{"compound": "hydroxylated bixbyite In2O3(111), with 3.4 bridging OH per nm²", "system": "reaction O-Sn(OMe)3* + H2O → O-Sn(OH)(OMe)2* + MeOH (co-reactant's ligand exchange; following O-H* + Sn(OMe)4 → O-Sn(OMe)3* + MeOH; the grafted Sn is bonded to two O of the surface), 1.78 nm² cell", "method": "rev-vdW-DF2//r²SCAN+rVV10", "remark": "r2SCAN+rVV10 missed its lab check on barriers; the barrier may be largely the molecule's release from another site", "activation barrier relative to the adsorbed state [eV]": 0.81, "ΔE‡ measured from the infinitely separated reactants [eV]": -0.34, "activation energy of the reverse reaction starting from the adsorbed products [eV]": 0.03, "overall energy barrier including desorption (largest rise from any state to a later one) [eV]": 1.25}
{"compound": "tetragonal germanium dioxide", "system": "oxygen monovacancy neighboring a hydrogen interstitial, charge +1, atom: O with 3 Ge at 1.79 to 1.88 Å, 3.9 Å from the defect", "method": "r²SCAN ΔSCF", "remark": "such values missed their lab check; the H fills the vacancy", "O 1s binding energy shift with respect to the pristine bulk [eV]": 0.78, "initial-state contribution to the O 1s core-level shift relative to the perfect crystal [eV]": 0.64, "screening contribution to the O 1s binding-energy shift with respect to the pristine crystal [eV]": 0.14}
{"compound": "polar o-HfO2 co-doped on the cation sublattice with La (9.38%) and V (9.38%)", "system": "zero stress, one Hf26La3V3O64 special quasirandom structure (SQS)", "method": "r²SCAN+rVV10", "remark": "not checked against measurements; the polar phase is strongly distorted", "mean electronic dielectric constant": 4.93}
{"compound": "ditantalum nitride (Ta2N)", "space_group": "P-31m, No. 162", "system": "sodium diffusing by the vacancy mechanism, on the Ta sublattice, in a pair with one Ta vacancy", "method": "r2SCAN", "remark": "not checked against measurements", "binding energy of the solute–vacancy pair (positive values mean binding) [eV]": 0.32}
{"compound": "N on Si's site with added H near the interface of pseudomorphic Si0.75Ge0.25 on Si(001)", "system": "Si0.75Ge0.25 side of interface 1, d = 3.1 Å", "method": "r2SCAN", "remark": "one site in one model; not checked against measurements", "H binding energy (positive if bound) relative to interstitial H 8.3 Å into Si0.75Ge0.25, Fermi level at the Si0.75Ge0.25 VBM [eV]": 1.91, "energy gained by moving H from an interstitial site 8.3 Å into Si0.75Ge0.25 to the bound site, E_F at the gap centre of Si0.75Ge0.25 [eV]": 2.13, "hydrogen binding energy (> 0 if bound) relative to the interstitial 8.3 Å within Si0.75Ge0.25, E_F at the CBM of Si0.75Ge0.25 [eV]": 1.65}
{"compound": "tungsten diselenide (WSe2)", "system": "recoil event initiated on the selenium sublattice, 2H stacking, CN = 3 (W), 150-atom cell, 0 K, cell parameters from r2SCAN+rVV10, launched about 3° from a bond line, towards the bonded atom, 3° off the nearest bond, 46° to c, miss distance 0.1 Å from the W atom 2.5 Å in front", "method": "r²SCAN molecular dynamics", "max. PKA displacement (E_PKA = 32.6 eV) [angstrom]": 2.35, "max. PKA displacement (E_PKA = 35.7 eV) [angstrom]": 2.51}
{"compound": "Ir(C2H4)2(acac) adsorbed on Ir(111) precovered with 2.5 acac per nm²", "system": "1.61 nm² cell, acac: acetylacetonate", "method": "rev-vdW-DF2", "Bader net charge Q_ads [e]": 0.00, "ΔΦ (after minus before adsorption) [eV]": -0.16, "highest-frequency harmonic mode of the adsorbate [cm-1]": 3102}
{"compound": "N3≡Ga• dangling bond near the SiO2/GaN polar-face interfaces", "system": "0.7 Å into the GaN from interface 1, the Ga face, (0001), of GaN against SiO2, total charge 0, reaction: among the atoms of Ga-H + HCl, a step that breaks Ga-H and O-H and forms Ga-Cl and H-H", "method": "HISS + transition-state theory with a kT/h prefactor", "remark": "one path at one site in one model; a more direct path may be much lower; not checked against measurements", "decadic logarithm of the forward rate constant in 1/s, corrected for zero-point energy, at 125 °C": 8.2, "decadic logarithm of the forward rate constant in 1/s, corrected for zero-point energy, at 400 °C": 10.4, "decadic logarithm of the ZPVE-corrected rate constant of the reverse reaction in s⁻¹ at 125 °C": 6.6, "decadic logarithm of the ZPVE-corrected rate constant of the reverse reaction in s⁻¹ at 400 °C": 9.4}
{"compound": "N substituting for the Si atom at a dangling-bond site (three Si back bonds) near the SiO2/Si(001) interface", "system": "0.8 Å from interface 2 on the Si side", "method": "r2SCAN", "remark": "one site in one model; not checked against measurements", "passivation reaction energy (negative if exothermic) exchanging atoms with N2 molecules and Si (Fermi level at mid-gap of Si) [eV]": -0.70}
{"compound": "diamond-cubic germanium", "system": "titanium interstitial, at the measured lattice, charge +2, spin 1, about C3v symmetry, nucleus: Ge with 4 Ge at 2.44 to 2.45 Å, 6.18 Å from the atom with the most spin, mean of 3 alike", "method": "PBEsol on HSE06 geometries", "remark": "the isotropic part lacks core polarization", "isotropic ⁷³Ge hyperfine constant [MHz]": -2.42, "uniaxial part (A∥ − A_iso)/2 of the Ge-73 hyperfine tensor [MHz]": -0.11}
{"compound": "one Ge atom filling a single Si vacancy 2.1 Å beneath the Sc-terminated (010) facet of ScSi", "system": "setting with b > a > c", "method": "rev-vdW-DF2", "remark": "this method missed its lab check on pure metals; run without spin, though it may be magnetic; reference state: run without spin, though it may be magnetic", "energy change on moving the impurity to this site from an equivalent site 5.4 Å below the surface [eV]": -0.01}
{"compound": "monoclinic zirconia", "space_group": "P21/c, No. 14", "system": "substitutional scandium on the zirconium site neighboring substitutional yttrium on the zirconium site, charge -1, spin 1/2, about C1 symmetry, nucleus: Sc with 7 O at 2.08 to 2.28 Å, part of the defect, 2.15 Å from the atom with the most spin", "method": "HSE06", "remark": "this charge is never the stable one", "spin-up minus spin-down electron count in the atom's Voronoi cell [electrons]": -0.011, "spin-up minus spin-down s occupation in the atom's PAW sphere [electrons]": -0.001, "spin-up minus spin-down p occupation in the atom's PAW sphere [electrons]": -0.002, "N_d↑ − N_d↓ in the atom's PAW sphere [electrons]": -0.011}
{"compound": "Ti2CN", "space_group": "I41/amd, No. 141", "system": "nickel interstitial, alloy with an ordered atomic arrangement", "method": "optB86b-vdW on r²SCAN geometries", "remark": "not checked against measurements", "heat of solution of Ni from bulk nickel [eV]": 5.23}
{"compound": "amorphous Ga-Zn mixed oxide with a molar Ga-to-Zn ratio of 2:1", "system": "Zn atom (bonded to 3 O; 3.86 Å from the defect) at interstitial H (charge -1; as a hydroxyl; nearest metals Ga at 2.5 Å, Ga at 2.7 Å, Ga at 3.1 Å, Ga at 3.3 Å and Ga at 3.3 Å)", "method": "r2SCAN", "remark": "not checked against measurements; a learned potential made the glass; metals trap two of the electrons; includes a lasting rearrangement of the glass; without the cell's charged background, about 0.2 eV higher per unit of positive charge; with the core hole its sign may differ", "ΔE_B(Zn 1s, initial state) with respect to the pristine-film Zn average [eV]": 0.59, "initial-state chemical shift of the Zn 1s XPS binding energy from the same atom's defect-free value [eV]": 0.05}
{"compound": "amorphous In-Ga-Zn-O (In:Ga:Zn = 1:1:2)", "system": "O atom (bonded to 1 In, 1 Ga and 1 Zn; 3.33 Å from the defect) at an O vacancy holding one H (charge -1; as H on metal; the missing O was bonded to 1 Ga and 2 Zn; nearest metals Zn at 1.6 Å, Ga at 1.7 Å, Zn at 2.1 Å, Zn at 3.2 Å and Ga at 3.3 Å)", "method": "HSE06 on r²SCAN geometries", "remark": "such values missed their lab check; a learned potential made the glass; it may ionize in a larger cell; metals trap two of the electrons, and in HSE06 such forms are almost never as stable as charge +1; the sign means little, as η is near 1", "¹⁷O quadrupolar coupling constant C_Q [MHz]": -5.05}
{"compound": "amorphous In-Ga-Zn-O (In:Ga:Zn = 3:2:1)", "system": "O atom (bonded to 3 In and 1 Ga; 2.83 Å from the defect) at interstitial H (charge -1; as a hydroxyl; nearest metals In at 2.6 Å, In at 2.6 Å, Ga at 2.7 Å, In at 2.7 Å and Ga at 3.0 Å)", "method": "HSE06 on r²SCAN geometries", "remark": "such values missed their lab check; a learned potential made the glass; it may ionize in a larger cell; metals trap two of the electrons, and in HSE06 such forms are almost never as stable as charge +1", "¹⁷O quadrupolar coupling constant C_Q [MHz]": 2.05}
{"compound": "GaN(0001) with three Cl for every four top Ga atoms", "system": "one impact of a neutral 25 eV Ar atom, perpendicular incidence, aimed 0.1 Å off the highest Ga atom, path 1.78 Å from Cl (1.8 Å above the top) and 1.85 Å from Cl (1.8 Å above the top), substrate at 0 K, at maximum force on the projectile", "method": "r2SCAN", "remark": "not checked against measurements; one trajectory, not a mean", "potential energy with respect to the substrate at rest and the projectile at infinite separation [eV]": 10.87}
{"compound": "gas-phase reaction MoH2Cp2 + C6H5OH → MoH2(OC6H5)Cp + CpH", "system": "second reactant: a molecular model of a phenolic hydroxyl; surface modeled: an oxidised carbon mask, or a resist", "method": "PBE0-D3(BJ)//ωB97X-D3(BJ)", "remark": "not checked against measurements", "ΔH_rxn at 298 K [kJ/mol]": 152.3}
{"compound": "H_i near the SiO2/4H-SiC(11-20) interface", "system": "6.8 Å into 4H-SiC from interface 1, bonded to 1 C + 1 Si at charge +1 and to 4 Si at charge -1", "method": "r2SCAN", "remark": "one site in one model; its depth differs with its charge; the same calculation in HSE06 missed its lab check", "U_eff (q = 0) [eV]": -1.10}
{"compound": "rhodium silicide (RhSi)", "space_group": "Pnma, No. 62", "system": "titanium diffusing by the vacancy mechanism, Rh-substitutional, in a pair with V_Rh, axes chosen so that c > a > b, rich limits at Δμ_i = 0 or zero vacancy formation energy, whichever is reached first, without other compounds", "method": "optB86b-vdW on r²SCAN geometries", "remark": "the same calculation in r2SCAN missed its lab check; an upper bound; diffusion in real samples may be far faster", "Rh-rich activation energy for diffusion via equilibrium vacancies [eV]": 5.40, "Si-rich activation energy for diffusion via equilibrium vacancies [eV]": 3.83}
{"compound": "ordered Hf0.5Zr0.5O2", "space_group": "Cmmm, No. 65", "system": "substitutional indium on the zirconium site", "method": "r²SCAN with HSE06 band edges", "remark": "this method missed its lab check", "highest stable charge state [e]": 1}
{"compound": "ruthenium monosilicide (RuSi)", "space_group": "Pm-3m, No. 221", "system": "one Ar atom captured by the Si monovacancy, Ar coordination: 8 Ru + 6 Si", "method": "r2SCAN", "remark": "rough, from a coarse k-mesh", "defect relaxation volume [Å^3]": 10.6}
{"compound": "silicon carbodiimide nitride (Si2CN4)", "space_group": "Aea2, No. 41", "system": "substitutional rhodium on the carbon site", "method": "HSE06", "remark": "less sure for a partly filled d or f shell; the host's gap may be too narrow", "transition level ε(+1/0) measured from the VBM [eV]": 1.67, "transition level ε(+1/0) measured down from the CBM [eV]": 4.11, "transition level ε(0/-1) measured from the VBM [eV]": 2.90, "transition level ε(0/-1) measured down from the CBM [eV]": 2.88, "transition level ε(-1/-2) measured from the VBM [eV]": 3.88, "transition level ε(-1/-2) measured down from the CBM [eV]": 1.90}
{"compound": "transition state of the gas-phase silylation Ir(hfac)(CO)2 + SiH4 → Ir(SiH3)(CO)2 + Hhfac", "system": "singlet path, step 2 of 2; Hhfac: hexafluoroacetylacetone (enol), hfac: hexafluoroacetylacetonate", "method": "ωB97X-D3(BJ)", "d(H–O) for the bond formed by the reaction [angstrom]": 1.48, "Mayer bond order of the H–O bond formed in the reaction": 0.14}
{"compound": "α-cristobalite SiO2 (101) with silanol number α_OH = 4.9 nm⁻² (single silanols)", "system": "surface O atom (bonded to Si, and to Zr of the adsorbate; level with the adsorbate-free surface's top heavy atom; one of 2 alike) beside the adsorbed product of the step O-H* + O-ZrCl3* → (O)2ZrCl2* + HCl (earlier: ZrCl4 binds at O-H and loses Cl as HCl), surface coverage 0.61 nm⁻²", "method": "r²SCAN ΔSCF on r²SCAN+rVV10 geometries", "remark": "its lab check passed, but had no case like this; the product may have lower forms", "O 1s core ionization energy (relative to the vacuum level of the surface with no adsorbate, calibrated using one experimental peak) [eV]": 537.43, "O 1s core-level shift with respect to the substrate line [eV]": -0.54, "initial-state term of ΔE_B(O 1s) relative to the substrate line [eV]": 0.13, "screening component of the substrate-referenced oxygen 1s binding-energy shift [eV]": -0.67}
{"compound": "HCOOH* → HCO* + OH* step on acac-precovered Mo(321) (1.8 acac nm⁻²)", "system": "1.67 nm² cell, acac: acetylacetonate", "method": "r²SCAN+rVV10//rev-vdW-DF2", "remark": "the same calculation in rev-vdW-DF2 missed its lab check on clean surfaces' barriers; the layer has a lower arrangement that the search missed; the clean surface's cell may differ in width", "transition-state destabilization relative to the clean surface, both energies referenced to the gas (positive = less stable) [eV]": 0.04}
{"compound": "bare tetragonal SrTiO3(001), SrO-ended", "system": "ordered monolayer of the thiol C6H6S (R-SH → RS* + H*, R = phenyl, H* on a surface anion), molecular coverage 4.95 nm⁻², 3 per periodic cell", "method": "BEEF-vdW on rev-vdW-DF2 geometries", "remark": "not checked against measurements; protons moved, so the layer isn't quite the equation's product", "per-molecule reaction energy ΔE_r (from the uncoated surface and gaseous reactant, ΔE_r < 0 favorable) [eV]": -1.11}
{"compound": "amorphous In-Ga-Zn-O (In:Ga:Zn = 1:1:4)", "system": "H atom (neighbours In at 1.78 Å (which has 4 O), In at 2.12 Å (4 O), Zn at 2.19 Å (4 O); nearest O at 2.26 and 2.66 Å) at an O vacancy with one H 2.5 Å away (charge 0; as H on metal; the missing O was bonded to 1 In, 1 Ga and 2 Zn; the metals nearest to the vacant site are Ga at 1.8 Å, Zn at 2.1 Å, In at 2.4 Å, Zn at 2.5 Å and Ga at 3.3 Å)", "method": "LAK on r²SCAN geometries", "remark": "a learned potential made the glass; this form is never the stable one in HSE06", "s-like net spin within the atom's PAW radius [electrons]": 0.010}
{"compound": "aqueous cleavage of the Si-H bond of SiH(NH2)2-H (a cluster model of hydrogen-rich nitride or polysilazane) by F⁻", "system": "associative pathway, 3 additional explicit waters, etchant concentration 1 mol/L", "method": "ωB97M-V/C-PCM//B3LYP-D4", "remark": "this method missed its lab check", "Gibbs free energy change ΔG from the free reactants to the 3rd intermediate (bond broken, central atom bearing a new group) at 25 °C [kJ/mol]": 23.8, "G(TS4) − G(separated reactants) for Si–N cleavage with H transfer at 25 °C [kJ/mol]": 36.0, "product-complex free energy at 25 °C, referenced to the free reactants [kJ/mol]": -44.7}
{"compound": "wurtzite aluminum nitride", "system": "substitutional magnesium on the aluminum site neighboring an aluminum monovacancy, charge 0, spin 1, about Cs symmetry, nucleus: Al with 4 N at 1.87 to 1.88 Å, 3.81 Å from the atom with the most spin, mean of 2 alike", "method": "HSE06", "remark": "the ground state is unsure; may be spin-contaminated; the isotropic part lacks core polarization", "²⁷Al isotropic hyperfine coupling constant [MHz]": -14.2, "²⁷Al dipolar hyperfine coupling b (A_∥ = a_iso + 2b) [MHz]": 0.67}
{"compound": "gaseous GaMe2(SMe)", "system": "name: (methanethiolato)dimethylgallium", "method": "G0W0@ωB97X-D3(BJ)//ωB97X-D3(BJ)", "binding energy of occupied level 1 counted down from the HOMO, degenerate levels counted once [eV]": 9.0}
{"compound": "amorphous In-Ga-Zn oxide (In:Ga:Zn = 3:1:2)", "system": "O atom (neighbours Ga at 1.86 Å (which has 4 O), In at 2.09 Å (5 O), In at 2.13 Å (5 O)), defect-free, quenched sample 5, 1 eV broadening, energy scale calibrated to ZnO's measured peak", "method": "r²SCAN with a full core hole", "remark": "such values missed their lab check; a learned potential made the glass", "O K-edge XANES onset energy at σ = 0.25 Mb [eV]": 531.76, "normalized first moment of the O K-edge XAS spectrum over 528–548 eV [eV]": 538.50, "oxygen K-edge absorption peak energy (1st of 3 peaks) [eV]": 534.5, "O K-edge XAS peak position (peak 2 of 3) [eV]": 537.6, "O K-edge XANES peak position (peak 3 of 3) [eV]": 540.2}